Simulation summary

Cl6RbU [R-3m, no. 166] by r2SCAN+U → theoretical band gap 2.41 eV
C6IrK3N6 [Pbcn, no. 60], 193Ir Mössbauer spectroscopy by DFT-r2SCAN → isomer shift against Ir metal (Ir) 0.34 mm/s